Simulation summary

HISS + transition-state theory with a kT/h prefactor gives a regular Si–Si linkage near the (001) Si/SiO2 interface (model #2) (1.9 Å into the Si from interface 1, total charge 0, reaction: Si-Si + HF → Si-F + H-Si) (remark: one path at one site in one model; an end point may not be fully relaxed; not checked against measurements) a log10 kr (s⁻¹, ZPE-corrected, T = 125 °C) of -20.8 and a log10 kr (s⁻¹, ZPE-corrected, T = 400 °C) of -6.8.

HISS + transition-state theory with a kT/h prefactor gives oxygen vacancy near the Al2O3/Al0.25Ga0.75N(0001) interface (1.1 Å into the amorphous Al2O3 from interface 1, the Ga face, (0001), of Al0.25Ga0.75N against Al2O3, total charge +2, reaction: H in the O vacancy + H on a nearby anion → the vacancy + H2) (remark: one path at one site in one model; not checked against measurements) a log10 kr (s⁻¹, ZPE-corrected, T = 125 °C) of 10.1 and a log10 kr (s⁻¹, ZPE-corrected, T = 400 °C) of 11.5.

r2SCAN+rVV10 + transition-state theory with a kT/h prefactor gives V_O near the a-Al2O3/1L-WSe2 interface (1.7 Å into the amorphous Al2O3 from interface 1, total charge +2, reaction: H in the O vacancy + H on a nearby anion → the vacancy + H2) (remark: one path at one site in one model; may include a change elsewhere in the stack; a higher saddle may be missing; an end point may not be fully relaxed; more than one step, with one saddle converged; not checked against measurements) a log10 kr (s⁻¹, ZPE-corrected, T = 125 °C) of -17.0 and a log10 kr (s⁻¹, ZPE-corrected, T = 400 °C) of -4.5.

HSE06 + transition-state theory with a kT/h prefactor predicts that a regular O atom near the interface of SiO2 on Si0.75Ge0.25(001) strained to Si (0.5 Å into the amorphous SiO2 from interface 2, total charge +1, reaction: H in a bond of the channel → H on the interface's O) (remark: one path at one site in one model; an end point may not be fully relaxed; more than one step, with one saddle converged; not checked against measurements) has a log10 kr (s⁻¹, ZPE-corrected, T = 125 °C) of 0.4 and a log10 kr (s⁻¹, ZPE-corrected, T = 400 °C) of 5.7.

r2SCAN + transition-state theory with a kT/h prefactor gives an ordinary bond between two As atoms in the near-interface region of Al2O3 on (001)-oriented, As-terminated GaAs (1.5 Å into the GaAs from interface 2, the lower As-terminated (001) face of GaAs against Al2O3, total charge +1, reaction: among the atoms of As-H-As, a step that breaks As-H, As-As and O-Al and forms As-As, As-Al and O-H) (remark: one path at one site in one model; a more direct path may be much lower; an end point may not be fully relaxed; more than one step, with one saddle converged; the products have a lower arrangement; not checked against measurements) a log10 kr (s⁻¹, ZPE-corrected, T = 125 °C) of 9.8 and a log10 kr (s⁻¹, ZPE-corrected, T = 400 °C) of 11.3.

r2SCAN + transition-state theory with a kT/h prefactor predicts that oxygen vacancy (V_O) close to the interface between amorphous Al2O3 and amorphous SiO2 (0.5 Å into the amorphous SiO2 from interface 1, total charge +2, reaction: H in the O vacancy + H on a nearby anion → the vacancy + H2) (remark: one path at one site in one model; an end point may not be fully relaxed; the products have a lower arrangement; not checked against measurements) has a log10 kr (s⁻¹, ZPE-corrected, T = 125 °C) of 9.5 and a log10 kr (s⁻¹, ZPE-corrected, T = 400 °C) of 11.1.

r2SCAN+rVV10 + transition-state theory with a kT/h prefactor gives a Ge dangling bond back-bonded to three Ge atoms near the GeO2/Ge(001) interface (0.9 Å into the Ge from interface 1, total charge 0, reaction: Ge• + H2O → Ge-OH + H) (remark: one path at one site in one model; the bonds that change differ from those named; the released atom ends up bonded, not free; may include a change elsewhere in the stack; not checked against measurements) a log10 kr (s⁻¹, ZPE-corrected, T = 125 °C) of 9.4 and a log10 kr (s⁻¹, ZPE-corrected, T = 400 °C) of 11.1.

LC-ωPBE + transition-state theory with a kT/h prefactor gives a C adatom with one dangling bond and three Si back-bonds, positioned over a second-layer C, near the 4H-SiC/SiO2 interface on the polar faces (0.5 Å into the amorphous SiO2 from interface 1, the Si face, (0001), of 4H-SiC against SiO2, total charge 0, reaction: among the atoms of C• + H2O, a step that breaks Si-C and O-H and forms C-H) (remark: one path at one site in one model; a more direct path may be much lower; not checked against measurements) a log10 kr (s⁻¹, ZPE-corrected, T = 125 °C) of -31.7 and a log10 kr (s⁻¹, ZPE-corrected, T = 400 °C) of -13.3.

HISS + transition-state theory with a kT/h prefactor gives an intact Si–O bond close to the SiO2/polar-face Al0.25Ga0.75N interface (1.4 Å into the amorphous SiO2 from interface 2, the N face, (000-1), of Al0.25Ga0.75N against SiO2, total charge 0, reaction: Si-O + H2 → Si-H + H-O) (remark: one path at one site in one model; the bonds that change differ from those named; the products have a lower arrangement; not checked against measurements) a log10 kr (s⁻¹, ZPE-corrected, T = 125 °C) of -2.3 and a log10 kr (s⁻¹, ZPE-corrected, T = 400 °C) of 4.1.

RPBE + transition-state theory with a kT/h prefactor predicts that oxygen vacancy near the Al2SiO5/GaN(0001) interface (2.4 Å into the amorphous Al2SiO5 from interface 1, the Ga face, (0001), of GaN against Al2SiO5, total charge 0, reaction: Si-Si + H2 → Si-H + H-Si) (remark: one path at one site in one model; not checked against measurements) has a log10 kr (s⁻¹, ZPE-corrected, T = 125 °C) of -12.1 and a log10 kr (s⁻¹, ZPE-corrected, T = 400 °C) of -1.6.

HISS + transition-state theory with a kT/h prefactor predicts that an undercoordinated In with one dangling bond, two bonds to As and one to O near the interface of Al2O3-capped, In-terminated InAs(001) (0.7 Å into the InAs from interface 2, the lower cation-terminated (001) face of InAs against Al2O3, total charge +1, reaction: In-H → bare In + H in a nearby bond) (remark: one path at one site in one model; the atom ends bonded to another, not bare; may include a change elsewhere in the stack; not checked against measurements) has a log10 kr (s⁻¹, ZPE-corrected, T = 125 °C) of -0.4 and a log10 kr (s⁻¹, ZPE-corrected, T = 400 °C) of 5.2.